DFT results

Task: estimate the RPBE ΔSCF on r2SCAN+rVV10 geometries result for a Cl atom (bonded to Ni and 2 Al of the surface; one of 2 alike) of reacted Cl2 (split into 2 × Cl (on Al and Ni)) on clean NiAl(110) (adsorption density 1.08 nm⁻²) (remark: not checked against measurements; other products may be lower).
Answer: Cl 2p3/2 XPS chemical shift referenced to Cl bonded to Cl in gas-phase Cl2, with the work function of the surface without adsorbate added -4.44 eV

Q: What does rev-vdW-DF2 on r2SCAN+rVV10 geometries give for one triplet O2 molecule in Si40C44H60 model of a-SiC:H at 42 at% H (at the bottleneck of one simulation cell, centered 1.66 Å from the nearest atom of the unperturbed glass, shortest guest–host contact O···H 1.99 Å) (remark: not checked against measurements; the glass is a bond-switching model; the search can miss sites where the gas takes an electron or reacts)?
A: The Ea for permeation (highest transition state on the easiest route through the glass vs. the free gas) is 0.90 eV and the ETS − E_min for diffusion (TS: highest point of the easiest path through the glass, min: lowest-energy site) is 0.98 eV.